crystal & space group & case & method & computed energy gap [eV] \\
\hline
(110) monoclinic Ca-Pd-Bi compound Ca3Pd4Bi2 surface & C2/m, No. 12 & thickness t = 8.4 Å & HSE06 hybrid DFT & 0.00 \\
Sc-Hf-Au compound ScHfAu4 & - & (010) surface slab, ~9 Å thick ({100} of the parent tetragonal lattice) & HSE06 hybrid DFT & 0.00 \\
(001) monoclinic strontium gold germanide Sr3Au2Ge2 surface & C2/m, No. 12 & thickness t = 7.2 Å & DFT (PBEsol) & 0.00 \\
(010) orthorhombic magnesium palladium fluoride MgPdF4 surface & Cmmm, No. 65 & thickness t = 13.3 Å & HSE06 hybrid DFT & 0.00 \\